Crystal, Symmetry, Functional, Spin moment at the Ti site [μB]
corundum-type titanium sesquioxide, R-3c, revTPSS, 0.00